Relaxed structures from a DFT study of O on As's site at the Al core of the 30° Shockley partial in AlAs (F-43m)

They can include metastable forms and reference structures, such as a clean host or a free molecule. Learned potentials proposed many of the starting structures, and made any amorphous part.

The defect in the dipole's cell (Al288As287O, net moment 1 μB), relaxed in r2SCAN:
576
Lattice="21.4726 -19.6914 0.9582 20.3661 19.6914 -0.876 0 0 16.0645" pbc="T T T"
As 12.511 9.424 -0.384
Al 14.846 10.238 -0.259
Al 28.781 10.229 -0.292
As 17.216 6.145 -0.207
As 24.192 6.131 -0.16
Al 19.54 6.955 -0.169
Al 26.498 6.954 -0.212
As 19.515 9.414 -0.186
As 26.471 9.405 -0.218
Al 21.835 10.231 -0.175
As 14.873 12.706 -0.238
Al 17.209 13.514 -0.159
Al 24.157 13.511 -0.169
As 21.962 2.858 -0.085
Al 17.279 3.686 -0.139
Al 24.274 3.676 -0.1
As 21.84 12.689 -0.143
As 17.271 15.975 -0.073
As 24.19 15.968 -0.096
Al 15.189 0.406 0.033
Al 22.071 0.401 0.025
Al 19.607 16.807 -0.045
As 12.931 -0.439 0.09
Al 26.919 -2.858 0.219
As 31.68 -3.579 0.347
Al 12.979 -2.897 0.269
Al 10.741 -6.261 0.471
Al 31.667 -6.073 0.465
As 10.739 -3.85 0.477
As 8.41 -7.021 0.608
Al 6.133 -2.877 0.726
Al 34.002 -2.753 0.796
As 6.207 -0.41 0.882
Al 3.952 0.429 0.956
As 41.264 -0.42 1.062
Al 38.969 0.413 1.116
As 34.135 -0.263 1.178
As 4.231 2.883 1.205
O 32.527 2.903 1.187
Al 34.267 3.604 1.335
Al 6.598 3.675 1.276
As 6.653 6.145 1.37
As 34.511 6.074 1.495
Al 9 6.933 1.545
Al 11.345 10.272 1.6
As 11.429 2.811 1.661
As 13.703 6.137 1.703
Al 29.963 6.965 1.658
As 29.954 9.413 1.693
Al 13.748 3.671 1.778
Al 27.746 3.701 1.837
As 20.708 6.134 1.847
As 27.663 6.147 1.792
Al 16.032 6.957 1.787
Al 23.023 6.951 1.843
As 16.019 9.421 1.761
As 22.993 9.406 1.83
Al 18.349 10.232 1.819
Al 25.306 10.222 1.795
As 25.301 12.674 1.824
As 30.252 -0.272 1.924
As 18.461 2.863 1.89
As 25.45 2.858 1.91
Al 20.779 3.677 1.907
As 18.365 12.693 1.851
Al 20.69 13.513 1.873
Al 23.065 16.808 1.936
As 9.534 -0.601 2.002
As 23.257 -0.423 2.034
Al 18.602 0.408 2.044
Al 25.559 0.399 1.998
As 20.741 15.974 1.956
As 16.301 -0.415 2.085
Al 11.711 0.377 2.056
Al 32.287 1.219 2.097
As 18.731 -16.816 2.203
Al 21.058 -15.985 2.167
As 21.138 -13.524 2.241
Al 21.132 -6.158 2.245
As 21.08 -3.698 2.174
Al 16.426 -2.872 2.2
Al 23.397 -2.88 2.177
Al 16.475 -12.755 2.295
Al 23.467 -12.703 2.251
As 16.503 -10.286 2.325
As 23.496 -10.238 2.277
Al 18.823 -9.446 2.28
Al 25.827 -9.417 2.32
As 18.814 -6.984 2.261
As 25.832 -6.947 2.29
Al 14.177 -6.16 2.342
As 14.128 -3.703 2.289
As 28.147 -3.627 2.264
Al 30.479 -2.738 2.287
Al 28.163 -6.108 2.357
As 30.495 -10.273 2.461
Al 11.897 -9.452 2.46
As 11.879 -7.009 2.49
As 32.838 -6.934 2.5
Al 9.555 -2.964 2.454
Al 7.245 -6.204 2.627
Al 35.174 -6.125 2.704
As 7.254 -3.762 2.692
As 35.217 -3.647 2.776
Al 37.582 -2.874 2.891
Al 7.514 0.398 2.86
As 2.837 -0.418 2.969
Al 0.546 0.418 3.024
As 37.782 -0.415 3.093
Al 35.484 0.391 3.163
As 7.796 2.836 3.286
As 35.484 2.875 3.351
Al 33.453 6.97 3.532
Al 10.173 3.585 3.597
As 10.177 6.077 3.585
As 12.51 9.423 3.632
As 31.128 6.18 3.66
Al 12.506 6.941 3.687
Al 28.785 10.231 3.707
As 14.945 2.854 3.825
As 17.211 6.136 3.81
Al 19.536 6.95 3.848
Al 26.496 6.963 3.803
As 19.515 9.41 3.83
As 26.473 9.413 3.794
Al 14.841 10.249 3.752
Al 21.836 10.228 3.842
As 14.859 12.723 3.768
Al 24.164 13.51 3.847
Al 28.981 0.362 3.939
As 28.819 2.836 3.876
As 21.958 2.858 3.923
Al 17.273 3.676 3.88
Al 24.263 3.681 3.905
As 24.192 6.135 3.851
As 21.845 12.688 3.872
Al 17.199 13.518 3.856
As 17.249 15.981 3.942
As 24.209 15.972 3.922
As 19.796 -0.42 4.045
As 26.686 -0.426 4.034
Al 22.093 0.402 4.031
Al 19.585 16.808 3.971
Al 15.094 0.401 4.072
As 22.206 -16.81 4.164
Al 17.494 -15.994 4.177
Al 24.545 -15.984 4.175
As 17.606 -3.701 4.201
As 24.583 -3.696 4.205
Al 19.911 -2.876 4.171
Al 26.904 -2.87 4.238
As 12.775 -0.431 4.17
Al 30.971 3.831 4.155
As 17.64 -13.538 4.289
As 24.622 -13.521 4.261
Al 19.967 -12.713 4.25
Al 26.96 -12.709 4.325
As 19.993 -10.251 4.283
As 26.995 -10.238 4.341
Al 15.371 -9.44 4.342
Al 22.318 -9.43 4.279
As 15.351 -6.987 4.331
As 22.308 -6.969 4.259
Al 17.659 -6.157 4.269
Al 24.634 -6.154 4.283
Al 12.957 -2.884 4.295
As 13.065 -10.281 4.432
Al 29.329 -9.42 4.443
As 29.344 -6.937 4.389
As 31.703 -3.581 4.357
Al 10.703 -6.167 4.498
Al 31.671 -6.074 4.473
As 10.66 -3.699 4.516
As 8.404 -7.012 4.616
Al 6.167 -2.901 4.737
Al 34.056 -2.826 4.797
Al 32.25 0.891 4.786
As 6.36 -0.434 4.879
Al 4.051 0.415 4.966
As 41.189 -0.416 5.084
Al 38.889 0.415 5.145
As 34.307 -0.389 5.166
As 4.247 2.875 5.215
Al 6.602 3.682 5.279
As 6.655 6.148 5.38
Al 34.585 3.801 5.477
As 34.599 6.229 5.54
Al 9 6.937 5.555
Al 11.343 10.273 5.614
As 11.392 2.784 5.694
As 13.692 6.12 5.722
Al 29.952 6.994 5.716
As 29.949 9.433 5.7
Al 13.736 3.649 5.802
As 27.656 6.151 5.808
Al 16.026 6.949 5.801
As 16.014 9.415 5.77
As 22.995 9.403 5.847
Al 18.346 10.227 5.833
Al 25.308 10.216 5.814
As 25.298 12.667 5.844
As 30.315 -0.307 5.902
As 18.47 2.863 5.903
As 25.398 2.854 5.931
As 32.327 3.039 5.919
Al 20.785 3.678 5.924
Al 27.678 3.703 5.897
As 20.712 6.134 5.863
Al 23.026 6.948 5.862
As 18.362 12.689 5.86
Al 20.688 13.509 5.885
Al 23.058 16.808 5.942
As 16.342 -0.424 6.049
Al 18.632 0.408 6.035
Al 25.535 0.398 6.036
As 20.737 15.97 5.96
As 23.24 -0.425 6.06
As 18.671 -16.809 6.174
Al 21.018 -15.986 6.16
As 21.082 -3.692 6.193
Al 16.444 -2.88 6.202
Al 23.397 -2.878 6.196
Al 11.651 0.373 6.234
As 21.123 -13.525 6.252
Al 16.543 -12.673 6.321
Al 23.454 -12.701 6.264
As 16.536 -10.225 6.348
As 23.489 -10.238 6.291
Al 18.85 -9.416 6.298
Al 25.821 -9.42 6.338
As 18.826 -6.961 6.281
As 25.827 -6.952 6.306
Al 14.192 -6.178 6.344
Al 21.142 -6.148 6.262
As 14.15 -3.723 6.276
As 28.141 -3.643 6.276
Al 30.472 -2.761 6.292
As 11.895 -7.035 6.447
Al 28.158 -6.118 6.374
As 30.494 -10.272 6.473
Al 11.907 -9.474 6.451
As 32.833 -6.935 6.516
Al 7.244 -6.225 6.648
Al 9.545 -3.021 6.627
Al 35.172 -6.137 6.733
As 7.236 -3.78 6.732
As 35.212 -3.667 6.824
Al 37.569 -2.874 6.918
As 2.832 -0.415 6.937
Al 0.541 0.421 7.001
Al 7.353 0.428 6.983
As 37.707 -0.411 7.139
As 9.535 -0.613 7.246
Al 35.402 0.451 7.241
As 7.771 2.854 7.308
As 35.66 2.9 7.457
Al 10.162 3.601 7.628
As 10.168 6.086 7.601
Al 33.435 7.014 7.576
As 12.508 9.422 7.646
As 31.11 6.243 7.72
Al 12.503 6.943 7.703
Al 28.78 10.222 7.734
As 14.972 2.859 7.839
As 17.218 6.146 7.826
Al 26.499 6.953 7.835
As 19.515 9.412 7.847
As 26.471 9.403 7.814
Al 14.844 10.237 7.768
As 14.868 12.705 7.784
Al 29.046 0.445 7.89
As 21.95 2.856 7.95
As 28.842 2.893 7.889
Al 17.292 3.688 7.895
Al 24.254 3.679 7.945
Al 31.081 3.815 7.863
As 24.192 6.133 7.873
Al 19.544 6.953 7.866
Al 21.837 10.225 7.86
As 21.836 12.683 7.889
Al 17.204 13.512 7.869
Al 24.154 13.498 7.865
As 24.171 15.956 7.937
As 26.745 -0.405 8.026
As 17.264 15.973 7.951
Al 19.598 16.805 7.984
As 12.992 -0.465 8.127
As 19.778 -0.415 8.071
Al 15.239 0.413 8.057
Al 22.081 0.4 8.059
As 22.192 -16.807 8.155
Al 17.605 -15.983 8.24
Al 24.537 -15.985 8.176
As 17.602 -3.691 8.223
As 24.591 -3.687 8.22
Al 19.909 -2.871 8.19
Al 26.913 -2.858 8.248
As 17.67 -13.522 8.314
As 24.618 -13.523 8.268
Al 19.986 -12.699 8.275
Al 26.958 -12.717 8.339
As 20.006 -10.24 8.302
Al 22.327 -9.422 8.299
As 22.315 -6.962 8.276
Al 17.66 -6.147 8.29
Al 24.639 -6.147 8.3
Al 13.02 -2.929 8.3
As 26.992 -10.247 8.357
Al 15.374 -9.42 8.368
As 15.35 -6.969 8.355
As 29.34 -6.946 8.406
As 31.689 -3.584 8.381
As 13.06 -10.234 8.464
Al 29.327 -9.426 8.458
Al 10.755 -6.315 8.496
Al 31.666 -6.075 8.491
As 10.784 -3.904 8.499
As 8.412 -7.029 8.633
Al 6.111 -2.908 8.756
Al 34.041 -2.81 8.838
As 6.145 -0.435 8.912
Al 3.903 0.438 8.996
As 41.236 -0.421 9.085
Al 38.94 0.412 9.133
As 34.195 -0.362 9.227
As 4.219 2.886 9.232
Al 6.59 3.678 9.31
As 6.647 6.144 9.404
Al 34.552 3.761 9.505
As 34.593 6.203 9.554
Al 8.995 6.934 9.578
Al 11.341 10.269 9.631
As 11.44 2.817 9.688
As 13.705 6.142 9.735
Al 29.95 7.024 9.747
As 29.945 9.459 9.738
As 9.597 -0.623 9.797
As 32.255 3.03 9.786
Al 13.764 3.678 9.811
As 27.667 6.144 9.836
Al 16.036 6.96 9.819
As 16.017 9.424 9.792
Al 25.317 10.219 9.836
As 30.078 -0.425 9.937
As 18.475 2.868 9.928
Al 27.716 3.687 9.924
As 20.717 6.136 9.884
Al 23.034 6.949 9.886
As 23.001 9.405 9.866
Al 18.348 10.232 9.851
As 18.361 12.693 9.881
As 25.307 12.672 9.858
Al 20.686 13.511 9.906
Al 25.573 0.401 10.038
As 25.423 2.858 9.957
Al 20.794 3.68 9.954
As 20.732 15.971 9.985
Al 23.055 16.804 9.97
As 16.331 -0.414 10.111
As 23.268 -0.42 10.07
Al 11.793 0.396 10.059
Al 18.627 0.413 10.077
As 18.752 -16.818 10.222
Al 21.068 -15.986 10.191
As 21.085 -3.688 10.208
Al 16.448 -2.871 10.232
Al 23.401 -2.875 10.21
As 21.139 -13.525 10.273
Al 16.536 -12.682 10.338
Al 23.463 -12.705 10.284
As 23.489 -10.244 10.31
Al 18.851 -9.416 10.315
As 18.828 -6.96 10.297
As 25.811 -6.968 10.324
Al 21.144 -6.145 10.278
As 14.155 -3.711 10.324
As 28.099 -3.687 10.295
Al 30.42 -2.83 10.324
Al 32.208 0.652 10.349
As 16.537 -10.231 10.364
Al 25.818 -9.431 10.355
Al 14.192 -6.166 10.375
Al 28.139 -6.147 10.391
Al 9.577 -3.026 10.433
As 30.491 -10.275 10.491
Al 11.905 -9.455 10.503
As 11.896 -7.017 10.522
As 32.834 -6.94 10.531
Al 7.256 -6.218 10.663
Al 35.179 -6.156 10.744
As 7.262 -3.766 10.715
As 35.236 -3.695 10.823
Al 7.499 0.397 10.806
Al 37.591 -2.888 10.928
As 2.808 -0.423 11
As 37.811 -0.434 11.131
Al 0.523 0.42 11.05
Al 35.518 0.371 11.215
As 7.816 2.819 11.303
As 35.683 2.85 11.45
Al 10.191 3.593 11.634
As 10.177 6.081 11.613
Al 33.442 7.002 11.586
As 31.116 6.251 11.74
Al 12.508 6.945 11.72
As 12.509 9.425 11.665
Al 31.148 3.824 11.813
As 17.215 6.142 11.842
As 26.481 9.409 11.838
Al 14.843 10.244 11.791
Al 28.793 10.229 11.776
As 14.861 12.714 11.815
As 14.955 2.862 11.857
As 28.904 2.854 11.908
Al 17.281 3.682 11.913
As 24.207 6.134 11.896
Al 19.541 6.954 11.882
Al 26.516 6.955 11.854
As 19.517 9.414 11.862
Al 21.839 10.231 11.875
As 21.848 12.691 11.903
Al 17.2 13.513 11.892
Al 24.168 13.513 11.88
As 24.215 15.974 11.947
Al 28.999 0.375 11.997
As 21.981 2.863 11.975
Al 24.296 3.678 11.977
As 17.254 15.973 11.982
Al 19.588 16.804 12.008
As 19.805 -0.412 12.087
As 26.697 -0.423 12.079
Al 15.116 0.409 12.084
Al 22.106 0.406 12.072
As 22.207 -16.81 12.196
Al 17.611 -15.991 12.249
Al 24.544 -15.985 12.211
As 17.612 -3.69 12.243
As 24.576 -3.696 12.24
Al 19.918 -2.869 12.209
As 12.807 -0.433 12.159
As 17.672 -13.528 12.327
As 24.62 -13.523 12.295
Al 19.987 -12.702 12.291
As 20.003 -10.242 12.32
Al 22.324 -9.425 12.316
As 22.308 -6.965 12.295
Al 24.632 -6.154 12.318
Al 17.666 -6.146 12.307
Al 12.966 -2.889 12.315
Al 26.896 -2.872 12.271
Al 26.958 -12.713 12.363
As 26.993 -10.245 12.375
Al 15.38 -9.421 12.384
As 15.358 -6.97 12.374
As 29.343 -6.947 12.422
As 31.704 -3.587 12.396
As 13.075 -10.252 12.483
Al 29.328 -9.427 12.478
Al 10.708 -6.168 12.516
Al 31.671 -6.078 12.507
As 10.67 -3.702 12.512
As 8.409 -7.011 12.664
Al 6.174 -2.894 12.768
Al 34.085 -2.859 12.839
As 6.378 -0.427 12.861
Al 32.291 0.636 12.935
Al 4.061 0.412 12.97
As 41.207 -0.423 13.124
Al 38.915 0.412 13.182
As 4.254 2.871 13.245
As 34.436 -0.457 13.261
Al 6.615 3.663 13.315
As 6.66 6.135 13.409
Al 34.588 3.742 13.474
As 34.598 6.191 13.566
Al 9.003 6.932 13.592
Al 11.343 10.273 13.65
As 11.413 2.808 13.715
As 32.322 2.951 13.754
Al 13.744 3.665 13.834
As 13.699 6.133 13.754
Al 16.031 6.955 13.835
Al 29.989 6.953 13.795
As 16.018 9.419 13.807
As 29.958 9.409 13.773
Al 25.31 10.222 13.848
As 18.47 2.866 13.939
Al 27.821 3.683 13.945
As 20.713 6.136 13.897
As 27.684 6.135 13.859
Al 23.028 6.951 13.895
As 22.996 9.407 13.881
Al 18.349 10.231 13.866
As 18.367 12.692 13.896
As 25.302 12.674 13.877
Al 20.692 13.513 13.918
As 30.272 -0.369 13.998
As 25.495 2.865 13.994
Al 20.787 3.678 13.961
As 20.747 15.973 13.995
Al 23.072 16.811 13.975
As 16.322 -0.416 14.087
As 23.253 -0.417 14.102
Al 18.618 0.41 14.069
Al 25.552 0.405 14.075
Al 21.054 -15.986 14.217
As 21.084 -3.688 14.232
Al 16.431 -2.873 14.237
Al 23.4 -2.873 14.232
Al 11.643 0.382 14.178
As 18.73 -16.817 14.253
As 21.133 -13.525 14.294
Al 16.534 -12.686 14.347
Al 23.459 -12.702 14.303
As 23.489 -10.24 14.328
Al 18.849 -9.417 14.332
As 18.825 -6.96 14.319
As 25.819 -6.961 14.34
Al 21.141 -6.145 14.298
As 14.135 -3.708 14.318
As 28.119 -3.67 14.306
Al 30.442 -2.799 14.329
As 16.536 -10.233 14.382
Al 25.82 -9.426 14.372
Al 14.183 -6.163 14.381
Al 28.148 -6.135 14.404
As 30.494 -10.275 14.509
Al 11.897 -9.451 14.492
As 11.883 -7.009 14.49
As 32.833 -6.934 14.553
Al 9.554 -2.968 14.61
Al 7.247 -6.204 14.689
Al 35.172 -6.141 14.782
As 7.249 -3.762 14.761
As 35.214 -3.671 14.886
Al 37.575 -2.88 14.958
As 9.589 -0.589 14.98
As 2.862 -0.414 14.962
Al 0.568 0.419 15.036
Al 7.424 0.411 14.977
As 37.771 -0.423 15.192
Al 35.481 0.43 15.298
As 7.783 2.847 15.34
As 35.645 2.881 15.482
As 10.174 6.082 15.633
Al 33.429 7.005 15.589
Al 10.169 3.592 15.658
Al 12.504 6.944 15.736
As 31.175 6.071 15.777
As 14.962 2.859 15.872
Al 31.414 3.59 15.924
Al 29.052 0.424 15.974
As 29.043 2.88 15.98
As 19.765 -0.415 16.106
As 26.751 -0.408 16.075
As 22.214 -16.81 16.209
Al 24.554 -15.988 16.218
Al 19.899 -2.872 16.224
Al 17.592 -15.984 16.283
As 17.661 -13.529 16.344
As 24.626 -13.525 16.304
Al 19.98 -12.703 16.31
As 20.002 -10.245 16.336
Al 22.324 -9.424 16.334
As 22.315 -6.964 16.311
Al 17.649 -6.149 16.323
Al 24.64 -6.146 16.334
As 17.59 -3.691 16.258
As 24.595 -3.686 16.256
Al 26.967 -12.72 16.371
As 26.996 -10.248 16.389
Al 15.366 -9.427 16.398
As 15.339 -6.972 16.39
As 29.342 -6.941 16.439
As 13.054 -10.241 16.492
Al 29.33 -9.424 16.494
